First-principles data

Formula & Space group & System & Functional & Remark & Result \\
\hline
Si2N2O with an amorphous structure & - & reaction Si-O + H2S → Si-SH + H-O of one molecule with one Si-O bond, at one 1.61 Å bond picked as typical, with the attacked Si bonded to 1 O and 3 N, and the leaving O to 2 Si at an angle of 163° to the bond, at the transition state & r²SCAN+rVV10 & a learned potential made the glass; other bonds change too; the highest of 2 saddles; a higher saddle may lie on the way & Bader effective charge of the Si being attacked 2.97 e; QTAIM charge of the leaving O atom -1.47 e; Bader charge on the S atom of the molecule -0.77 e; Bader effective charge of the H atom that undergoes transfer 0.66 e \\
GeS2 with an amorphous structure & - & one triplet O2 molecule, at one cell's lowest site, centred 2.77 Å from the nearest atom of the undisturbed glass, closest contact O to S 3.29 Å & PBE0-D3(BJ) on r²SCAN+rVV10 geometries & not checked against measurements; a learned potential made the glass; the search can miss sites where the gas takes an electron or reacts & incorporation energy relative to the isolated gas species (negative if bound) -0.23 eV \\
Si & - & substitutional Cl, charge 0, spin 1/2, about C1 symmetry, nucleus: Si with 4 Si at 2.35 to 2.36 Å, 6.81 Å from the atom with the most spin & DFT-HSE06 & may be spin-contaminated; rough, as it's sensitive to the k-mesh; the isotropic part lacks core polarization & smallest-magnitude principal value of the ²⁹Si hyperfine tensor 36.3 MHz; median-magnitude eigenvalue of A(²⁹Si) 38.6 MHz; silicon-29 hyperfine interaction along the principal axis of strongest coupling 45.2 MHz \\
amorphous InGaZnO_x (In/Ga/Zn molar ratio 3/2/1) & - & O atom (bonded to 1 In, 1 Ga and 1 Zn at 1.88 to 2.11 Å), defect-free, quenched sample 3 & DFT-r2SCAN & such values missed their lab check; a learned potential made the glass & nuclear quadrupole coupling constant C_Q of ¹⁷O 2.64 MHz; asymmetry parameter η of the electric field gradient tensor 0.85 \\
GaN & - & Pt incorporated on the Ga sublattice, charge +1, spin 1, about Cs symmetry, nucleus: N with 3 Ga at 1.94 to 1.99 Å and 1 Pt at 2.03 Å, 2.03 Å from the atom with the most spin, mean of 2 alike & DFT-HSE06 & the ground state is unsure & ¹⁴N A-tensor eigenvalue of smallest magnitude 3.72 MHz; ¹⁴N principal hyperfine coupling constant (middle by magnitude) 8.06 MHz; ¹⁴N hyperfine A-tensor eigenvalue with the largest absolute value 19.7 MHz; core-polarization contribution to the ¹⁴N isotropic hyperfine coupling constant -6.20 MHz \\
bare (0001)-oriented Ru & - & gain peak (mostly the scissor of NH2 bonded to two Ru) in the infrared difference spectrum (after less before, reacting groups only, field normal to the surface, 20 cm-1 line width) of the step N2H4 → NH2* + NH2* (N2H4 dissociates at its N-N bond), 1.0 nm² cell & r²SCAN+rVV10 & not checked against measurements; the product may have lower forms & IR intensity gain per cell, expressed as a single line of equal peak height 55 km/mol \\
Ni3Si & Pm-3m & Mo diffusion by exchange with a vacancy, on Ni's site, paired with a vacancy of Ni, rich limits set by the pure elements or spontaneous vacancies, ignoring other compounds & RPBE on r²SCAN geometries & the same calculation in r2SCAN missed its lab check; an upper bound; diffusion in real samples may be far faster & activation energy of diffusion with equilibrium vacancies, Ni-rich 2.11 eV; activation energy of diffusion with equilibrium vacancies, Si-rich 1.54 eV \\
amorphous InGaZnO_x (In/Ga/Zn molar ratio 10/1/1) & - & O atom (bonded to 4 In at 2.15 to 2.29 Å), defect-free, quenched sample 5 & DFT-r2SCAN & such values missed their lab check; a learned potential made the glass & nuclear quadrupole coupling constant C_Q of ¹⁷O -2.62 MHz; asymmetry parameter η of the electric field gradient tensor 0.65 \\
the reaction Si3H8* → SiH3SiHSiH3* + H* on Ru/Si-terminated CsCl-type RuSi(110) precovered with 3.1 PF3 per nm² & - & 0.97 nm² cell & optB88-vdW//rev-vdW-DF2 & the same calculation in rev-vdW-DF2 missed its lab check on clean surfaces' barriers; an adsorbate has partly split; it may split as it lands & forward activation barrier from the adsorbed reactant 0.73 eV \\
cubic Y2O3 & - & Ge incorporated on the Y sublattice, on the Y site with 6 O neighbours at a mean 2.28 Å, net spin 0 μB at charge +1 and 1 μB at charge 0 & DFT-r2SCAN & one charge is never the lowest (negative U); the carrier changes its orbital on the way; one vibration describes it poorly; from an extrapolated curve; such barriers missed their lab check, and real ones can be far lower & classical thermal barrier for electron capture from the 1D configuration-coordinate model, starting charge state +1 0.05 eV; Marcus barrier for electron capture in charge state +1 0.06 eV \\
gas-phase ligand exchange Ni(tmeda)Cl2 + Al(CH3)3 → Ni(tmeda)(CH3)Cl + Al(CH3)2Cl & - & tmeda: tetramethylethylenediamine & collision-limit rate theory on PBE0-D3(BJ)//ωB97X-D3(BJ) & not checked against measurements; no saddle was found, and the real rate may be far lower; a ground state's spin is unsure & upper bound on log10(k∞/cm³ molecule⁻¹ s⁻¹) at 100 °C -12.9; upper bound on log10(k∞/cm³ molecule⁻¹ s⁻¹) at 200 °C -12.0; upper bound on log10(k∞/cm³ molecule⁻¹ s⁻¹) at 300 °C -11.4; upper bound on log10(k∞/cm³ molecule⁻¹ s⁻¹) at 400 °C -10.9 \\
amorphous GaZnO_x (Ga/Zn = 1/2) & - & O atom (bonded to 2 Ga and 2 Zn; 2.84 Å from the defect) at an O vacancy holding two H (charge 0; as two H on metals; the missing O was bonded to 2 Ga and 1 Zn; nearest metals Zn at 1.7 Å, Ga at 2.3 Å, Ga at 2.3 Å, Zn at 3.4 Å and Ga at 3.4 Å) & DFT-r2SCAN & such values missed their lab check; a learned potential made the glass & nuclear quadrupole coupling constant C_Q of ¹⁷O 2.42 MHz; asymmetry parameter η of the electric field gradient tensor 0.48 \\
α-Al2O3 & R-3c & Ir on Al's site, charge -2, spin 1, about C3 symmetry, nucleus: Al with 6 O at 1.91 to 1.93 Å, 2.7 Å from the atom with the most spin & DFT-HSE06 & this charge is never the stable one; the isotropic part lacks core polarization & isotropic component of the aluminum-27 hyperfine interaction -3.24 MHz; ²⁷Al anisotropic hyperfine constant b (A∥ = a + 2b) 0.69 MHz \\
GaP & F-43m & arsenic on the gallium sublattice at the Ga-core 90° Shockley partial dislocation, Burgers vector 1/6⟨112⟩, line along ⟨110⟩, glide plane (111), core structure: glide set, with the double-period reconstruction, one defect per 15.4 Å of line & HSE06 on r²SCAN geometries & not checked against measurements & most stable charge state at the dislocation core with the Fermi level at mid-gap 2 e; most stable charge state in the bulk with the Fermi level at mid-gap 1 e; charge transition level ε(+2/+1) in the bulk, relative to the VBM 0.80 eV; charge transition level ε(+1/0) in the bulk, relative to the VBM 1.19 eV; charge transition level ε(0/-1) in the bulk, relative to the VBM 2.19 eV \\
bare Mo(110) & - & band of the umbrella of CH3 bonded to In and Mo (one mode per cell) at the reacting site after the step InMe3 → InMe2* + Me*, 1.1 nm² cell & r²SCAN+rVV10 & such values missed their lab check in r2SCAN+rVV10; the product may have lower forms & ν̃_harm 1169 cm-1; vibrational wavenumber in the harmonic approximation with hydrogen exchanged for deuterium 882 cm-1 \\
3C-SiC & F-43m & Be incorporated on the Si sublattice, net spin 2 μB at charge 0 and 1 μB at charge -1 & DD-r²SCAN & the spin is unsure & configuration-coordinate difference ΔQ between the q = 0 and q = -1 equilibrium geometries 1.05 amu^½ Å; largest atomic displacement between the 0 and -1 charge states 0.23 Å \\
vacant O site near the boundary between non-crystalline La2O3 and non-crystalline HfO2 & - & 4.3 Å into the amorphous HfO2 from interface 1, at a site bonded to 3 Hf & DFT-HSE06 & one site in one model & M_tot (spin) for charge state +2 0.00 μB; closest Hf–Hf distance across the vacancy at charge +2 3.66 Å \\
hexagonal La2O3 & P-3m1 & Co on La's site, charge -1, spin 3/2, about C3v symmetry, nucleus: Co with 4 O at 2.00 to 2.08 Å, part of the defect and with the most spin & r²SCAN on HSE06 geometries & transition-metal guests' couplings missed their lab check; the orbital term is left out, and may be large; in a test radical the isotropic part was over 25% off the all-electron value & isotropic HFC a_iso for cobalt-59 -91.4 MHz; anisotropic ⁵⁹Co hyperfine parameter b (A∥ = a + 2b) -47.9 MHz \\
rutile MgF2 & P42/mnm & Se on F's site & DD-RSH-CAM & the host's gap may be too wide; this method missed its lab check & (0/1−) CTL above the VBM 9.27 eV; (0/1−) CTL below the CBM 4.94 eV \\
solid CaMg(hmds)4 & - & molecular crystal, space group P-1, 2 formula units per primitive cell, an ordered model of a disordered crystal & rev-vdW-DF2 & this method missed its lab check on differences between like compounds; this functional's sublimation energies depend on the pseudopotentials & sublimation energy excluding zero-point and thermal contributions 173.3 kJ mol⁻¹; ΔH_subl at 298 K (est., static energy less 2RT) 168.3 kJ mol⁻¹; energy required to separate the crystal into isolated molecules frozen at their crystal geometry 186.2 kJ mol⁻¹; negative of the intramolecular strain energy in the crystal -12.9 kJ mol⁻¹ \\
vacant Al site close to the coherent, pseudomorphic Al0.25Ga0.75N/GaN(0001) interface & - & 6.1 Å into the Al0.25Ga0.75N from interface 2, the N face, (000-1), of GaN against Al0.25Ga0.75N, at a site bonded to 4 N, Fermi level at the VBM of GaN, against fcc Al & DFT-r2SCAN & one site in one model; not converged with the cell's size; not checked against measurements & ΔEf, charge state -3 13.17 eV \\
TiO2 with an amorphous structure & - & one triplet O2 molecule & r²SCAN on r²SCAN+rVV10 geometries & not checked against measurements; a learned potential made the glass; the search can miss sites where the gas takes an electron or reacts & energy of solution at the energetically preferred site (w.r.t. the free gas, negative means bound, median of 5 model cells) 1.10 eV \\
reaction Al(CH3)2Cl* → Al(CH3)Cl* + CH3* on Al-terminated Al3Ta(110) precovered with 8.6 CH3O per nm² & - & 1.4 nm² cell & harmonic transition-state theory on optB88-vdW//rev-vdW-DF2 & the same calculation in rev-vdW-DF2 missed its lab check on clean surfaces' barriers; an adsorbed state may be short-lived; the layer has a lower arrangement that the search missed; the surface itself rearranges; the layer rearranges into a higher form than its reference, and a lower one may exist; may be too fast, as any rise to the separated fragments isn't counted & log10 of the forward rate constant in s⁻¹ at 200 °C -5.7; log10 of the forward rate constant in s⁻¹ at 300 °C -2.9; log10 of the forward rate constant in s⁻¹ at 400 °C -1.0 \\
α-cristobalite SiO2(101) with 4.9 single silanols per nm² & - & band of the Hf-Cl stretch of Cl bonded to Hf (one mode per cell) at the reacting site after the step O-HfCl3* + H2O → O-HfCl2(OH)* + HCl (earlier: HfCl4 binds at O-H and loses Cl as HCl), 1.6 nm² cell & r²SCAN+rVV10 & not checked against measurements; the product may have lower forms; less sure, as it couples to atoms that were held & integrated IR absorption intensity per cell, polarised along the surface normal 34 km/mol \\